crystal; symmetry; case; theory; result
Ni3Co3Si4; Pmm2; nickel-site palladium (Pd(Ni)) (next to 2 Co, 3 Ni and 6 Si), substitution level 1/12; HSE12s; "electronic DOS in a window of about ±0.4 eV centered on the Fermi energy 0.222 states/eV per atom; degree of spin polarisation around EF 0.19 %; total spin moment ms of the cell 21.39 μB; largest on-site spin moment 2.126 μB"
Zn2Ni2SrBaGe4; C222; -; r²SCAN; "electronic DOS in a window of about ±0.4 eV centered on the Fermi energy 0.475 states/eV per atom; Hill-averaged shear modulus GH 33.69 GPa; Young's modulus (Voigt–Reuss–Hill average) 86.87 GPa; maximum zone-centre phonon frequency ω_max of the modelled cell 228.8 cm^-1; formation energy referenced to the I-4m2 phases of SrNiZnGe2 and BaNiZnGe2 8.685 meV per atom; ν_VRH 0.289"
Mn4LaSe8; R-3m; -; SOGGA; "electronic DOS in a window of about ±0.4 eV centered on the Fermi energy 0.659 states/eV per atom; degree of spin polarisation around EF -38.85 %; largest on-site spin moment 2.478 μB"
W5Nb2Al; Pm; -; GGA-PBEsol; "electronic DOS in a window of about ±0.4 eV centered on the Fermi energy 0.676 states/eV per atom; Hill-averaged shear modulus GH 97.73 GPa; Young's modulus (Voigt–Reuss–Hill average) 259.7 GPa; maximum zone-centre phonon frequency ω_max of the modelled cell 336.8 cm^-1; ν_VRH 0.329; speed of sound (longitudinal, polycrystalline) 5.104 km/s"
Hf5Si4; P-31m; -; TPSS; electronic DOS in a window of about ±0.4 eV centered on the Fermi energy 0.448 states/eV per atom
Ta2Sn2S7Se; P3m1; neutral Ta-on-Sn antisite (site 2 of 2), 48-atom cell; TASK; electronic DOS in a window of about ±0.4 eV centered on the Fermi energy 0.326 states/eV per atom
NbW2Mo8; C2/m; -; WC; electronic DOS in a window of about ±0.4 eV centered on the Fermi energy 0.574 states/eV per atom
D022 Pd3Nb; I4/mmm; -; HSE; electronic DOS in a window of about ±0.4 eV centered on the Fermi energy 0.350 states/eV per atom